- Al2B3N4As (Imm2, No. 44): PBEsol bulk modulus 225 GPa